{"formula": "transition state for the gas-phase ligand-exchange reaction Ni(CH3)Cl + Al(CH3)3 → Ni(CH3)2 + Al(CH3)2Cl", "case": "triplet path, step 2 of 2", "xc": "ωB97X-D3(BJ)", "Al-Cl distance (bond that the reaction forms) [Å]": 2.15, "Al-Cl Mayer bond order (bond that the reaction forms)": 1.05}
{"formula": "product adduct in the gas-phase ligand-exchange reaction of Al(CH3)2Cl with SiH2I2 to give Al(CH3)2I and SiH2ClI", "case": "singlet", "xc": "ωB97X-D3(BJ)", "Al-Cl distance (bond that the reaction breaks) [Å]": 2.55, "Al-Cl Mayer bond order (bond that the reaction breaks)": 0.33, "Si-I distance (bond that the reaction breaks) [Å]": 3.58, "Si-I Mayer bond order (bond that the reaction breaks)": 0.10, "Al-I distance (bond that the reaction forms) [Å]": 2.52, "Al-I Mayer bond order (bond that the reaction forms)": 0.97}
{"formula": "pre-reactive complex for gas-phase ligand exchange between MoH2Cl2 and AlH3 to form MoH3Cl and AlH2Cl", "case": "triplet", "xc": "ωB97X-D3(BJ)", "Al-Cl distance (bond that the reaction forms) [Å]": 3.97, "Al-Cl Mayer bond order (bond that the reaction forms)": 0.00}
{"formula": "the gas-phase ligand exchange RuCl2(CO)3 + Al(CH3)3 → Ru(CH3)Cl(CO)3 + Al(CH3)2Cl", "xc": "ωB97X-D3(BJ)", "Al-Cl distance (new bond in the second product) [Å]": 2.11, "Al-Cl Mayer bond order (new bond in the second product)": 1.14, "Hirshfeld charge on the Al in the second product [e]": 0.58}
{"formula": "reactant complex of the gas-phase ligand exchange Al(CH3)2Cl + Si(CH3)3(N(CH3)2) → Al(N(CH3)2)(CH3)2 + SiCl(CH3)3", "case": "singlet", "xc": "ωB97X-D3(BJ)", "Al-Cl distance (bond that the reaction breaks) [Å]": 2.17, "Al-Cl Mayer bond order (bond that the reaction breaks)": 0.97, "Si-N distance (bond that the reaction breaks) [Å]": 1.83, "Si-N Mayer bond order (bond that the reaction breaks)": 0.82, "Al-N distance (bond that the reaction forms) [Å]": 2.04, "Al-N Mayer bond order (bond that the reaction forms)": 0.49}
{"formula": "intermediate in the gas-phase ligand metathesis MoH(O)2Cl + AlH3 → MoH2(O)2 + AlH2Cl", "case": "singlet, whose only reacting bonds are the old Mo-Cl and the new Mo-H", "xc": "ωB97X-D3(BJ)", "Al-Cl distance (bond that the reaction forms) [Å]": 4.95, "Al-Cl Mayer bond order (bond that the reaction forms)": 0.00}